We ran RPBE//r2SCAN+rVV10 on the reaction Sn(tfac)* + F* + Htfac(g) → Sn(tfac)2* + HF(g) (tfac = trifluoroacetylacetonate) at a top Sn atom (originally bonded to 5 O and 1 F) on fluorine-terminated rutile SnO2(110) at 9.3 F nm⁻² (cell area 1.29 nm²) (remark: not checked against measurements; a state may be metastable; sensitive to the slab's thickness) and found that its reaction energy of the ligand's uptake is 2.44 eV.

When the reaction Zr* + F* + Hhfac(g) → Zr(hfac)* + HF(g) at a top Zr atom (originally bonded to 6 F; already out on the surface, 6.4 Å from its lattice site) on fluorinated monoclinic ZrO2(-111), with 18.0 F per nm² (in a rebuilt form of the surface, 1.33 nm² cell) is calculated with rev-vdW-DF2//r2SCAN+rVV10 (remark: not checked against measurements; the surface has many rebuilt forms, and lower ones may exist; the surface is metastable, as it has a lower form), the reaction energy of the ligand's uptake is -0.22 eV.